Within HSE06, RhCo5Nb2 (I4/mmm) is found to have a calculated band gap of 0.0 eV. Within r2SCAN, Ga2MgTe4 (P-42m) is found to have a volume of 33 Å³ per atom.